tetragonal NbScC2 [No. 123]
functional: PBEsol
electronic density of states near the Fermi level (within about 0.4 eV): 0.193 states/eV per atom

orthorhombic RuGe2 [No. 64], ε_biax = +2% in the (001) plane
functional: PBEsol
electronic density of states near the Fermi level (within about 0.4 eV): 0.582 states/eV per atom
strain energy: 5.582 meV per atom
average in-plane normal stress (+ tensile, − compressive): 2.731 GPa

cubic PtCr3N [No. 221], non-spin-polarized
functional: PW91
electronic density of states near the Fermi level (within about 0.4 eV): 1.314 states/eV per atom

monoclinic Si2GeSb4 [No. 11]
functional: PBE
electronic density of states near the Fermi level (within about 0.4 eV): 0.339 states/eV per atom